| Compound | Case | Method | Quadrupole coupling eQVzz/h of ²⁵Mg [MHz] | Net spin on the atom (in its Voronoi cell) [electrons] |
|---|---|---|---|---|
| MgO | complex of a Mg vacancy and N substituting for O (V_Mg–N_O), charge +1, spin 1, about Cs symmetry, nucleus: Mg with 6 O at 2.03 to 2.26 Å, 2.81 Å from the atom with the most spin, mean of 2 alike | DD-PBE0 on HSE06 geometries | 6.60 | 0.005 |